When Sc<sub>3</sub>Cu<sub>3</sub>SiGe<sub>2</sub> [P31m] is calculated with r²SCAN, the unit-cell parameter a is 6.473 Å and the lattice constant c is 3.929 Å.
When neutral chromium on the tantalum site (site 2 of 3) in Ta<sub>3</sub>Nb<sub>2</sub>CrC<sub>6</sub> [P3m1] (relative to the pure elements, supercell of 48 atoms) is calculated with SevenNet-0 (machine-learned potential), the formation enthalpy is 1.8 eV.
We ran r²SCAN on PdAsS [P2<sub>1</sub>3] and found that its DOS within ~0.4 eV of E<sub>F</sub> is 0.424 states/eV per atom.
We ran LDA on a molybdenum substitutional on tantalum in cubic Laves phase TaCr<sub>2</sub> (1 of 8 replaced) and found that its DOS within ~0.4 eV of E<sub>F</sub> is 1.156 states/eV per atom.
When W5Ag3 [Immm] is calculated with rev-vdW-DF2, the DOS within ~0.2 eV of E<sub>F</sub> is 0.668 states/eV per atom.
When a neutral cesium vacancy (site 1 of 3) in Cs<sub>3</sub>KS<sub>2</sub> [P-4m2] (relative to the pure elements, supercell of 24 atoms) is calculated with r²SCAN, the formation enthalpy is 2.7 eV.
When the (110) surface of Pd4Te [P-421c] (7.6 Å film) is calculated with GGA-PBEsol, the DOS within ~0.2 eV of E<sub>F</sub> is 0.726 states/eV per atom.
When a (010)-oriented surface of Fe<sub>5</sub>Si [Cmmm] (5.9 Å thin film) is calculated with PBEsol+DMFT, the calculated electronic band gap is 0.0 eV.
We ran PET-OMAD-S (machine-learned potential) on a neutral tellurium vacancy (next to 2 In) in In<sub>2</sub>Ga<sub>2</sub>STe<sub>5</sub> [Cm] (relative to the pure elements, supercell of 30 atoms) and found that its formation enthalpy is 0.7 eV.
When a neutral Sn vacancy (site 2 of 3) in Sn3Ge7Si6 [Cm] (32-atom cell, from the pure elements) is calculated with HSE (remark: doubtful: it includes the strain energy of another functional's geometry), the formation enthalpy is 2.2 eV.
When a (100)-oriented surface of BaSr<sub>8</sub>Ca<sub>4</sub> [I4/m] (14.8 Å thin film) is calculated with HSE03 (remark: doubtful: it includes the strain energy of another functional's geometry), the γ<sub>surf</sub> is 0.4 J/m².
When Cs<sub>2</sub>CuAuBr<sub>6</sub> [I4/mmm] is calculated with HISS, the calculated largest energy gap near the Fermi level is 2.262 eV and the calculated E<sub>LUMO</sub> − E<sub>HOMO</sub> is 1.975 eV.